With HSE06 hybrid DFT, we obtain for SrHf(AsO4)2 (C2/m) a theoretical bandgap of 5.9 eV.